hexagonal GST124 (space group R-3m) | DFT (r2SCAN) (remark: doubtful: it includes the strain energy of another functional's geometry) | ΔEf 0.0 eV atom⁻¹ [measured: formation enthalpy -79.14 kJ/mol (layered tetradymite-like, 298 K, silver-saturated, extrapolated from 455-505 K, EMF of galvanic cells)]
CdCu2 (space group I4/mmm) | DFT (r2SCAN) | ΔEf 0.1 eV atom⁻¹ [measured: CdCu2 (MgZn2 type (C14), P63/mmc): formation enthalpy -6.4 kJ/mol (298 K)]
In6VGe2O9 (space group I4/mmm) | PBE+U | ΔEf -1.5 eV atom⁻¹
W6FeNi (space group Pm-3) | DFT (r2SCAN) (remark: doubtful: it includes the strain energy of another functional's geometry) | ΔEf 0.2 eV atom⁻¹